Simulation summary

CuZn(110) on LaAlO3(11−20) (rhombohedral perovskite structure) by r²SCAN+rVV10 with HSE06 band edges → electron barrier 1.61 eV
W₂B in contact with ZnO(000-1) by r2SCAN → interface energy 1.35 J/m²
trigonal V₆C₅(0001)/cubic GeTe(111) by r²SCAN+rVV10 (remark: this method failed a lab check: work of separation) → work of separation 1.32 J/m²
NbIr₃ in contact with AlN(0001) by r²SCAN with HSE06 band edges (remark: this method failed its lab check) → electron barrier 3.40 eV, hole barrier 2.21 eV
Ni₃Sc/a-HfO₂ gate stack by r2SCAN (remark: a learned potential made the glass; this method failed a lab check: effective work function on HfO₂) → effective work function 3.868 eV
interface of AlGaN (43.75% Al) with AlN on AlN(0001) by HSE06+SOC (remark: this method failed a lab check: barrier for holes) → hole barrier from the first layer into the second 0.476 eV
V₂Te₃ homobilayer by r²SCAN+rVV10 (remark: this method failed a lab check: work of separation) → work of separation 0.312 J/m²
defect chalcopyrite ZnIn₂Se₄(100)/orthorhombic BaTiO₃(100) heterojunction by r²SCAN+rVV10 with HSE06 band edges → valence offset (film less substrate) 0.23 eV, conduction offset (film less substrate) -1.47 eV
Na in an interfacial interstitial site of the Ge-on-Si(110) heterostructure, 1.59×10¹⁴ per cm² by r2SCAN → energy relative to the main interface site (as an interstitial, in the interior of Si) 0.36 eV, energy relative to the main interface site (as an interstitial, in the interface) 0.00 eV, energy relative to the main interface site (as an interstitial, in the interior of Ge) -0.01 eV
tetragonal Zr₅Te₄(110)/monoclinic CaGa₄O₇(110) by r²SCAN+rVV10 with HSE06 band edges (remark: this method failed a lab check: a barrier's change between two metals on one substrate) → electron barrier 0.66 eV, hole barrier 3.83 eV
R3m InSe(0001) on Fm-3m YN(100) by r²SCAN+rVV10 with HSE06 band edges → valence offset (film less substrate) -1.00 eV, conduction offset (film less substrate) -0.94 eV
AgSbO3/LaGaO3 on LaGaO3(001) by a dielectric-dependent hybrid+SOC (remark: this method failed a lab check: barrier for electrons) → electron barrier from the first layer into the second 3.997 eV
Ti3Cu4 on CdS(10-10) by r2SCAN → interface energy -0.82 J/m²
Zn0.5625Cd0.4375Se0.375Te0.625/InAs on InAs(110) by HSE06+SOC (remark: this method failed a lab check: barrier for electrons) → electron barrier from the first layer into the second -0.854 eV
hexagonal CrSb(0001)/rhombohedral CdCN₂(01-12) by r²SCAN+rVV10 (remark: this method failed a lab check: work of separation) → work of separation 1.19 J/m²
Fm-3m LaS(100) on Ia-3 Tm2O3(110) by r²SCAN+rVV10 with HSE06 band edges (remark: this method failed a lab check: a barrier's change between two metals on one substrate; 4f levels left out) → electron barrier 1.02 eV, hole barrier 4.63 eV
cubic ScF₃(100)/perovskite CaSnO₃(010) by r²SCAN+rVV10 → work of separation 1.85 J/m², shortest distance across 2.11 Å, interface dipole 3.66 eV
C15 YPt₂(110)/rhombohedral Ba₃W₂O₉(11-23) by r²SCAN+rVV10 → shortest distance across 2.11 Å, interface dipole 0.81 eV
HfGa₃ in contact with Si(111) by r2SCAN → interface energy 1.01 J/m²
Ni3Si on Si(111), with segregated P by r2SCAN → interface energy 0.47 J/m²
Al substituting for Ge or Si at the interface of Ge grown on Si₀.₂₅Ge₀.₇₅(001), 1.59×10¹⁴ per cm² by r2SCAN (remark: the alloy is an ordered stand-in) → segregation energy (from the interior of Si0.25Ge0.75) -0.13 eV, segregation energy (from the interior of Ge) 0.03 eV, partition energy (inside Ge less inside Si0.25Ge0.75) -0.16 eV
cubic VH₂(111)/hexagonal Al₅C₃N(0001) by r²SCAN+rVV10 (remark: this method failed a lab check: work of separation) → work of separation 0.60 J/m²
Au(001) coating on LaAlO₃(10−14) by r²SCAN+rVV10 with HSE06 band edges → electron barrier 1.91 eV
MoIr₃ in contact with 6H-SiC(000-1) by r²SCAN with HSE06 band edges (remark: this method failed its lab check) → electron barrier 2.23 eV, hole barrier 0.68 eV